First-principles data

## SrRh3Pb2 (P6/mmm)
DFT-r2SCAN results
volumetric mass density: 10.42 g/cm³
cohesion energy: 4.26 eV atom⁻¹
DOS at E_F: 0.42 per eV per atom

## BaPbBr₄ (No. 123)
r²SCAN+rVV10 results
volumetric mass density: 5.26 g/cm³
cohesion energy: 3.64 eV atom⁻¹

## RaPtI6 (P42/m)
r²SCAN+rVV10 results
volumetric mass density: 5.97 g/cm³
energy above the convex hull of competing phases: 25 meV/atom
cohesion energy: 2.92 eV atom⁻¹

## S₂O₃F₄ (No. 1)
r²SCAN+D4 results
volumetric mass density: 2.53 g/cm³
energy above the convex hull of competing phases: 111 meV/atom